Task: estimate the optB88-vdW//rev-vdW-DF2 result for scission of surface-bound CH3NCH into surface-bound CH3N and CH on Mo(110) (remark: the same calculation in rev-vdW-DF2 missed its lab check).
Answer: activation barrier from the adsorbed reactant 0.75 eV

Task: estimate the RPBE//rev-vdW-DF2 result for dissociation of surface-bound cyclo[CH(CH2CH3)CH2CH2CH2CH2] into cyclo[C(CH2CH3)CH2CH2CH2CH2]* and H* on CoSi2(111) terminated by Si (remark: the reactant is unbound in this method, so this means little).
Answer: activation barrier from the adsorbed reactant 1.55 eV

Q: What does RPBE//rev-vdW-DF2 give for HCOOH* → HCOO* + H* on Rh(111) precovered with 4.0 CH3C/nm² (simulation cell of 1.01 nm² in the surface plane)?
A: The activation barrier from the adsorbed reactant is 0.31 eV, the reverse activation barrier from the separately adsorbed products is 0.67 eV and the energy of the transition state less that on the clean surface, both relative to the gas is -0.01 eV.

Task: estimate the r2SCAN+rVV10//rev-vdW-DF2 result for cleavage of hydrogen from surface-bound SiHI, with SiI and H both staying adsorbed, on C54-TiSi2(111) terminated by silicon (remark: the same calculation in rev-vdW-DF2 missed its lab check).
Answer: activation barrier from the adsorbed reactant 0.53 eV

Task: estimate the rev-vdW-DF2 result for the reaction Ir(acac)2* → Ir(CH3C(O)CHC(CH2)O)(acac)* + H* on Si-terminated IrSi(011) (axes b < a < c) (acac: acetylacetonate) (remark: this method missed its lab check).
Answer: activation barrier from the adsorbed reactant 0.54 eV

Q: What does optB88-vdW//rev-vdW-DF2 give for the dissociation of adsorbed CH2C(CH)NH2 into adsorbed CH2C(C)NH2 and H on Mo/N-terminated β-Mo2N(001) (remark: the same calculation in rev-vdW-DF2 missed its lab check; the program warned about an electronic state)?
A: The activation barrier from the adsorbed reactant is 0.38 eV.

Q: What does optB88-vdW//rev-vdW-DF2 give for scission of surface-bound CCHCCHCO into surface-bound CHCCHC and CO on Ir(111) (remark: the same calculation in rev-vdW-DF2 missed its lab check)?
A: The activation barrier from the adsorbed reactant is 0.72 eV.

Q: What does rev-vdW-DF2 give for the elementary step SiCl2F2* → SiClF2* + Cl* on the Ru/Si-terminated (110) surface of RuSi in the CsCl structure type (remark: this method missed its lab check)?
A: The activation barrier from the adsorbed reactant is 0.62 eV and the energy of the transition state relative to the gas-phase reactant is 0.29 eV.

Task: estimate the RPBE//rev-vdW-DF2 result for the reaction Ru(acac)2(CO)* → Ru(acac)(CO)* + acac* on Ru(0001) (acac: acetylacetonate).
Answer: activation barrier from the adsorbed reactant 0.22 eV

Q: What does RPBE//rev-vdW-DF2 give for the reaction Al(MeCp)Cl* → Al(MeCp)* + Cl* on Al/Sc-terminated Al3Sc(111) (remark: the top lies below the separated reactants or products)?
A: The activation barrier from the adsorbed reactant is -0.06 eV.

Task: estimate the rev-vdW-DF2 result for the reaction NiCp2* → Ni(cyclo[CCHCHCHCH])(Cp)* + H* on Ni/Si-terminated NiSi(111) precovered with 1.9 (Cp) per nm² (simulation cell of 1.54 nm² in the surface plane) (remark: this method missed its lab check on clean surfaces' barriers).
Answer: activation barrier from the adsorbed reactant 1.04 eV and energy of the transition state less that on the clean surface, both relative to the gas 0.49 eV

Task: estimate the r2SCAN+rVV10//rev-vdW-DF2 result for the reaction C2* → 2 C* on Si-terminated HfSi(210) (axes b < c < a) (remark: the same calculation in rev-vdW-DF2 missed its lab check; the saddle has no imaginary mode on a rigid slab; the surface itself rearranges).
Answer: activation barrier from the adsorbed reactant 1.93 eV